| Compound | Symmetry | System | Functional | Remark | Result |
|---|---|---|---|---|---|
| calcite-type ZnCO₃ | - | -3% biaxial strain in the (10-10) plane | mBJ | - | orientationally averaged effective hole mass (harmonic average) 1.843 m0 |
| GaTlS₂ | P-6m2 | - | r2SCAN+D3(BJ) | - | orientationally averaged effective hole mass (harmonic average) 0.352 m0 |
| Li₂O | Pn-3m | - | DFT-LDA | - | orientationally averaged effective hole mass (harmonic average) 2.100 m0 |
| Cu3TeS3Cl | R3m | +1.5% shear strain between [1-100] and [11-20] | WC | - | orientationally averaged effective hole mass (harmonic average) 0.827 m0 |
| Ga5AlAs6 | P3m1 | - | GGA-PBE | - | orientationally averaged effective hole mass (harmonic average) 0.070 m0 |
| Al₂YLaO₆ | I-42m | -0.5% biaxial strain in the (001) plane | GGA-PBEsol | - | orientationally averaged effective hole mass (harmonic average) 1.043 m0; elastic strain energy 0.656 meV atom⁻¹; mean in-plane stress (negative in compression) -1.801 GPa |
| ordered GeS₀.₁₂₅Se₀.₈₇₅ | Pm | - | rev-vdW-DF2 | doubtful | orientationally averaged effective hole mass (harmonic average) 0.380 m0 |
| Zn₂MgO₃ | Cmc2₁ | +2% biaxial strain in the (010) plane, other dimensions held | GGA-PBE | doubtful | orientationally averaged effective hole mass (harmonic average) 0.778 m0 |
| Zr₂PbSrO₆ | I-42m | -1.5% biaxial strain in the (001) plane | GGA-PBE | doubtful | orientationally averaged effective hole mass (harmonic average) 1.338 m0 |
| Au₂AsPO₈ | C2 | - | PBEsol+D3 | - | orientationally averaged effective hole mass (harmonic average) 2.693 m0 |
| Ge₂TiSnO₆ | P4mm | - | WC | - | orientationally averaged effective hole mass (harmonic average) 0.749 m0 |
| cubic TiSrO₃ | - | +2% uniaxial strain along [001] | optB88-vdW | doubtful | orientationally averaged effective hole mass (harmonic average) 1.208 m0 |
| MoHfNa₂O₆ | R3 | - | GGA-PBEsol | doubtful | orientationally averaged effective hole mass (harmonic average) 4.155 m0 |
| AlB7N6P2 | Cm | at 1.5 GPa | PBE+D3(BJ) | - | orientationally averaged effective hole mass (harmonic average) 0.420 m0 |
| HfSiC2 | P3m1 | +1.5% biaxial strain in the (0001) plane | WC | doubtful | orientationally averaged effective hole mass (harmonic average) 2.015 m0 |
| ZrSi₅N₈ | Pm | - | GFN1-xTB (tight binding) | - | orientationally averaged effective hole mass (harmonic average) 2.106 m0 |
| Ti₂BiKO₆ | Fm-3m | at 6 GPa | r²SCAN | doubtful | orientationally averaged effective hole mass (harmonic average) 1.385 m0 |
| SrMgS2 | R-3m | - | GGA-PBEsol | - | orientationally averaged effective hole mass (harmonic average) 0.460 m0 |
| Zr₂ScKO₆ | Pmm2 | at 12 GPa | GGA-PBEsol | doubtful | orientationally averaged effective hole mass (harmonic average) 2.214 m0 |
| rutile-type ZnF₂ | - | +3% uniaxial strain along [001] | GGA-PBEsol | doubtful | orientationally averaged effective hole mass (harmonic average) 3.796 m0 |
| ordered AlAs₀.₅Sb₀.₅ | Pmn2₁ | -4.5% uniaxial strain along [010], other dimensions held | GGA-PBE | doubtful | orientationally averaged effective hole mass (harmonic average) 0.316 m0 |
| Ag₅PS₄Cl₂ | Amm2 | +3% uniaxial strain along [001], other dimensions held | r²SCAN | - | orientationally averaged effective hole mass (harmonic average) 1.338 m0 |
| ordered Si₀.₅Ge₂.₅N₄ | Pm | +1.6% biaxial strain in the (001) plane | RPBE | - | orientationally averaged effective hole mass (harmonic average) 1.579 m0 |
| SiO2 | C2 | - | GGA-PBEsol | doubtful | orientationally averaged effective hole mass (harmonic average) 4.661 m0 |